Simulation summary

Q: What does r2SCAN give for a Ga atom (bonded to 5 O; 3.39 Å from the defect) at interstitial H (charge -1; as H on metal; nearest metals In at 1.9 Å, In at 2.0 Å, Ga at 2.7 Å, In at 3.2 Å and In at 3.2 Å) in amorphous In-Ga oxide (In:Ga = 3:1) (remark: such values missed their lab check; a learned potential made the glass; usually not the lowest form at this charge; includes a lasting rearrangement of the glass)?
A: The C_Q(⁷¹Ga) is -17.1 MHz and the η_Q is 0.51.